{"formula": "Zn at the Cu(111)/Ta-terminated rock-salt TaN(111) coincidence interface", "case": "minimum-energy site, areal solute density 1/0.72 nm⁻², commensurate 13:9 surface cells, θ = 13.9°, ε(TaN) = -2.3%, -2.3%", "xc": "r2SCAN", "remark": "an idealized interface, with no sites tried inside the TaN; the partner has distorted", "shortest Zn-Cu distance from the solute [Å]": 2.55, "atoms-in-molecules (AIM) charge of the Zn solute atom [e]": 0.23, "Voronoi volume VV of solute Zn [Å^3]": 12.0}